First-principles data

Compound & Method & Remark & Distance to the nearest Rh atom (at its lowest site) [Å] & Height above the clean surface's outermost atom (at its lowest site) [Å] & Bader charge (at its lowest site) [e] & Magnitude of its Hirshfeld spin moment (at its lowest site) [μB] \\
\hline
one adsorbed H atom on an Rh(100) substrate & r²SCAN+rVV10 & the program warned about an electronic state & 1.75 & 1.16 & -0.18 & 0.00 \\